Computed values

Formula	Symmetry	Theory	Remark	Energy relative to bcc [meV atom⁻¹]
A15 tantalum	-	PET-OMat-S (machine-learned potential)	-	8.27
chromium	Fm-3m	DFT (PBE)	doubtful	396.2